DFT results

orthorhombic Na₂ZnBr₄ (Cmmm) by r2SCAN (remark: doubtful) -> harmonic average of the effective mass of holes over crystal directions 1.219 m_0
Ba2Bi2O5 (P21/c) by PBEsol -> harmonic average of the effective mass of holes over crystal directions 1.351 m_0
monoclinic C₃H₉ClSi (P2₁/m), under 2 GPa by HSE06+D3 (remark: doubtful) -> harmonic average of the effective mass of holes over crystal directions 1.607 m_0
orthorhombic Li₂MgCl₄ (Cmmm), using the Li₂MgBr₄ cell parameters by TM (remark: doubtful) -> harmonic average of the effective mass of holes over crystal directions 2.337 m_0
triclinic C₁₄H₁₄Cl₂N₂OZn (P1̄), under 2 GPa by rVV10 (remark: doubtful: the cell isn't fully relaxed) -> harmonic average of the effective mass of holes over crystal directions 1.854 m_0
C6H8N10O10 (P-1), +1% biaxial strain in the (001) plane by r²SCAN+D3(BJ) (remark: doubtful) -> harmonic average of the effective mass of holes over crystal directions 2.739 m_0
tetragonal Sr₂ScTaO₆ (P4/mmm) by r2SCAN (remark: doubtful) -> harmonic average of the effective mass of holes over crystal directions 1.466 m_0
tetragonal ordered ZnTe₀.₅Se₀.₅ (P4̄m2) by PBEsol -> harmonic average of the effective mass of holes over crystal directions 0.194 m_0
monoclinic iron orthoniobate (P2/c), +1% isotropic strain within the (001) plane by r2SCAN (remark: doubtful) -> harmonic average of the effective mass of holes over crystal directions 1.797 m_0
tetragonal AgAuZnSiS₄ (I4̄) by r2SCAN (remark: doubtful) -> harmonic average of the effective mass of holes over crystal directions 1.018 m_0
Cs2GaH4F (P4/mmm) by r²SCAN+D3(BJ) -> harmonic average of the effective mass of holes over crystal directions 0.796 m_0
AgIn2F7 (R-3m) by r2SCAN (remark: doubtful) -> harmonic average of the effective mass of holes over crystal directions 6.182 m_0
C8H8N2S2 (C2/c), at 3 GPa by r²SCAN+D3(BJ) (remark: doubtful) -> harmonic average of the effective mass of holes over crystal directions 1.530 m_0
B5NPAs3 (Imm2) by TASK -> harmonic average of the effective mass of holes over crystal directions 0.240 m_0
tetragonal Sr₂ScNbO₆ (P4/mcc) by r2SCAN (remark: doubtful) -> harmonic average of the effective mass of holes over crystal directions 0.810 m_0
monoclinic Hg₃HfSe₂Br₆ (P2₁/c) by PBEsol -> harmonic average of the effective mass of holes over crystal directions 1.187 m_0
Lu6TeO12 (R-3) by HLE16 -> harmonic average of the effective mass of holes over crystal directions 2.581 m_0
tetragonal Mg₂ZnS₂Se (I4mm) by PBEsol -> harmonic average of the effective mass of holes over crystal directions 0.551 m_0, median of the energy distribution of optical transitions 5.421 eV
orthorhombic MgScNO (Pbcm), under 3 GPa by TASK (remark: doubtful) -> harmonic average of the effective mass of holes over crystal directions 0.510 m_0
triclinic C₇H₃ClN₂O₂ (P1̄), +2.25% isotropic strain within the (001) plane by r²SCAN+D3(BJ) -> harmonic average of the effective mass of holes over crystal directions 3.722 m_0, strain-induced change in total energy 0.594 meV atom⁻¹, direction-averaged in-plane stress σip (positive for tension) 0.317 GPa
triclinic Hg₃GeO₄ (P1), -0.75% isotropic strain within the (100) plane by rev-vdW-DF2 (remark: doubtful) -> harmonic average of the effective mass of holes over crystal directions 1.155 m_0
monoclinic Al₈C₂S₇O (Cm), +1.5% isotropic strain within the (010) plane by PBEsol -> harmonic average of the effective mass of holes over crystal directions 1.006 m_0, strain-induced change in total energy 2.421 meV atom⁻¹, direction-averaged in-plane stress σip (positive for tension) 1.429 GPa
orthorhombic Cs₂PdF₃Cl (Amm2) by r2SCAN (remark: doubtful) -> harmonic average of the effective mass of holes over crystal directions 3.120 m_0
monoclinic C₂N₂O₆S₂ (C2/c), under 1.5 GPa by r²SCAN+D3(BJ)-ATM (remark: doubtful) -> harmonic average of the effective mass of holes over crystal directions 7.363 m_0